First-principles data

Calculations on interstitial hydrogen in zinc-blende silicon carbide (3C polytype, charge -1, Td symmetry, atom: the defect's H, with 4 Si and 6 C as neighbours) with r2SCAN yield an Einstein frequency along the stiffest axis (all other atoms fixed) of 1414 cm-1, an Einstein wavenumber along the intermediate principal axis (all other atoms fixed) of 1411 cm-1 and a single-atom vibrational frequency in the softest direction with all other atoms frozen of 1407 cm-1.

With RPBE at r2SCAN's lattice, we obtain for a defect pair of a bismuth substitutional and a silicon interstitial in c-silicon (charge -1, Cs symmetry, atom: the defect's Si, with 4 Si and 1 Bi as neighbours) (remark: further local modes may be missing) a largest wavenumber from the one-atom partial Hessian (rest of the 64-site supercell frozen, one k-point) of 368 cm-1.

With r2SCAN, we obtain for a defect pair of substitutional carbon on the oxygen site and substitutional phosphorus on the silicon site in α-quartz silicon dioxide (P3$_2$21, #154) (charge +1, C1 symmetry, atom: the defect's C, with 1 P and 1 Si as neighbours) an Einstein frequency along the stiffest axis (all other atoms fixed) of 1022 cm-1, an Einstein wavenumber along the intermediate principal axis (all other atoms fixed) of 447 cm-1 and a single-atom vibrational frequency in the softest direction with all other atoms frozen of 322 cm-1.

With r2SCAN, we obtain for C on O's site next to Si on Hf's site in monoclinic HfO2 (P21/c) (charge -2, at a 4-fold site of O, C1 symmetry, atom: the defect's C, with 1 Si, 3 Hf and 4 O as neighbours) an Einstein frequency along the stiffest axis (all other atoms fixed) of 783 cm-1, an Einstein wavenumber along the intermediate principal axis (all other atoms fixed) of 585 cm-1 and a single-atom vibrational frequency in the softest direction with all other atoms frozen of 527 cm-1.

Calculations on C on N's site next to a vacancy of N in β-Si3N4 (P63/m) (charge +2, C1 but nearly Cs symmetry, atom: the defect's C, with 3 Si as neighbours) with r2SCAN (remark: the structure may be metastable in r2SCAN) yield an Einstein frequency along the stiffest axis (all other atoms fixed) of 1080 cm-1, an Einstein wavenumber along the intermediate principal axis (all other atoms fixed) of 926 cm-1 and a single-atom vibrational frequency in the softest direction with all other atoms frozen of 423 cm-1.